First-principles data

According to SCAN+rVV10, GaAl3PNAs2 [Cm] has a mixing energy relative to GaAl3N2As2 and GaAl3P2As2 in the Cmm2 structure of 26.80 meV/atom.